DFT results

## TaMoN2(10-10) surface in P-3m1, trigonal, thickness t = 7.4 Å
DFT-PBEsol results
density of states within about 0.2 eV of the Fermi level: 0.431 states/eV per atom

## Co2PtAl(100) surface in I4/mmm, tetragonal, thickness t = 9.1 Å
DFT-PBEsol results
density of states within about 0.2 eV of the Fermi level: 1.189 states/eV per atom
spin polarisation near the Fermi level: -57.84 %
largest spin moment on one atom: 1.444 μB

## CoNiSi4 in P4/mmm, (101) surface, 12.3 Å film
BLYP results
density of states within about 0.2 eV of the Fermi level: 0.261 states/eV per atom

## WTiO4 in I-4m2, tetragonal
DFT-r2SCAN results
density of states within about 0.2 eV of the Fermi level: 0.292 states/eV per atom

## MnP-type tungsten phosphide(001) surface, thickness t = 6.2 Å
DFT-PBE results
density of states within about 0.2 eV of the Fermi level: 0.779 states/eV per atom

## Hf5NbN6(100) surface in C2/m, monoclinic, thickness t = 14.2 Å
DFT (LDA) results
density of states within about 0.2 eV of the Fermi level: 0.478 states/eV per atom

## Hf3Ge2(100) surface in P4/mbm, tetragonal, thickness t = 3.6 Å
DFT-PBE results
density of states within about 0.2 eV of the Fermi level: 1.299 states/eV per atom

## ZrTaCN in R3m, rhombohedral
DFT-PBEsol results
density of states within about 0.2 eV of the Fermi level: 0.305 states/eV per atom
mean Fermi velocity: 7.397 10⁵ m/s